Task: estimate the sX-LDA result for CaTaNO2 (I4/mcm).
Answer: calculated electronic band gap 1.92 eV
Experimentally, CaTaNO2 (perovskite, Pnma) has a band gap of 2.4 eV.

Task: estimate the DSH result for BeHg3S4 (#215).
Answer: calculated lowest direct bandgap 1.561 eV and median photon energy of the optical transitions 5.602 eV

Task: estimate the PET-MAD-S 1.6 (machine-learned potential) result for As2In4NP (#156).
Answer: formation energy -0.15 eV per atom

Q: What does GGA-PBEsol give for O7Pb3Sn2 (#167)?
A: The crystal density is 6.063 g/cm^3, the mean nearest-neighbour (NN) spacing is 2.063 Å, the length of lattice vector a is 12.19 Å, the unit-cell edge length c is 37.19 Å and the average nearest-neighbor distance at the 4-coordinate Sn site is 1.985 Å.